Mn$_{2}$TiO$_{6}$ in P$\bar{3}$1m, no. 162 by HSE06 (remark: not the ground state) => mean electron effective mass 0.81 m_e
Na2HgSiTe4 in I-42m by HISS => mean electron effective mass 0.17 m_e
SnGeSi$_{2}$O$_{8}$ in Immm, no. 71 by r2SCAN => mean electron effective mass 0.33 m_e
MgGeSe$_{2}$ in P$\bar{3}$m1, no. 164 by SCAN => mean electron effective mass 0.17 m_e
CdMn2TiO6 in R3 by N12-SX (remark: doubtful) => mean electron effective mass 3.03 m_e
Mg$_{5}$BaP$_{4}$ in P$\bar{3}$m1, no. 164 by SG4 => mean electron effective mass 0.39 m_e
BaSrNI in P$\bar{3}$m1, no. 164 by LDA => mean electron effective mass 0.86 m_e
NaBiHf2O6 in Imm2 by PBEsol => mean electron effective mass 0.62 m_e
half-Heusler IrTiSb in F$\bar{4}$3m, no. 216 by v2-sregTM => mean electron effective mass 0.68 m_e
AgKTe in P6$_{3}$/mmc, no. 194 by PBEsol => mean electron effective mass 0.06 m_e
Sn2Si5Ge in Pm by HSE06 (remark: doubtful) => mean electron effective mass 0.33 m_e
AlAsO$_{4}$ in Cmcm, no. 63 by r2SCAN => mean electron effective mass 0.41 m_e
Li$_{4}$Cs$_{4}$Te$_{3}$Se in I4mm, no. 107 by r2SCAN (remark: doubtful) => mean electron effective mass 0.73 m_e
Al$_{2}$GaInSb$_{4}$ in Amm2, no. 38 by r2SCAN => mean electron effective mass 0.07 m_e
CaAg2SiS4 in I222 by r2SCAN+D3(BJ) => mean electron effective mass 0.30 m_e
CdSbBr in P2$_{1}$/m, no. 11 by optB88-vdW => mean electron effective mass 0.17 m_e
CsHBrI in Pm, no. 6 by r2SCAN => mean electron effective mass 0.38 m_e
AlInZn$_{3}$Se$_{5}$S in R3, no. 146 by PBEsol => mean electron effective mass 0.14 m_e
KRbSeS in P3m1, no. 156 by rMS-RPBEl => mean electron effective mass 0.48 m_e
SnMgAg$_{2}$S$_{3}$Se in Cm, no. 8 by PBEsol (remark: doubtful: the gap is so narrow that the bands may be inverted) => mean electron effective mass 0.09 m_e
Al$_{3}$InP$_{3}$Sb in R3m, no. 160 by SOGGA (remark: doubtful: the gap is so narrow that the bands may be inverted) => mean electron effective mass 0.32 m_e
NbTaAu$_{2}$Ag$_{4}$Se$_{4}$S$_{4}$ in Pmm2, no. 25 by mTASK (remark: doubtful) => mean electron effective mass 2.07 m_e
Ca$_{2}$LiSbO in P4/mmm, no. 123 by TASK => mean electron effective mass 0.20 m_e
Cd$_{4}$S$_{3}$Te in P$\bar{4}$m2, no. 115 by r2SCAN => mean electron effective mass 0.13 m_e
TlPS$_{2}$Se$_{2}$ in P1, no. 1 by LDA => mean electron effective mass 0.16 m_e
Au$_{4}$NaRbP$_{2}$ in I$\bar{4}$, no. 82 by LDA => mean electron effective mass 0.34 m_e
Cu$_{2}$ScLuO$_{2}$Se$_{2}$ in P4mm, no. 99 by TASK => mean electron effective mass 1.64 m_e
Pt$_{2}$La$_{2}$IBr in C2/m, no. 12 by r2SCAN+D3(BJ)-ATM (remark: doubtful) => mean electron effective mass 1.98 m_e
AlScZn$_{3}$S$_{6}$ in R3m, no. 160 by LDA+U => mean electron effective mass 0.70 m_e
AlGaB$_{2}$P$_{4}$ in Pm, no. 6 by r2SCAN+SOC (remark: doubtful) => mean electron effective mass 0.33 m_e
Bi$_{2}$Ba$_{2}$O$_{2}$TeS$_{2}$ in C2/m, no. 12 by r2SCAN => mean electron effective mass 0.37 m_e
CaCu2Se2 in P-3m1 by r2SCAN => mean electron effective mass 0.15 m_e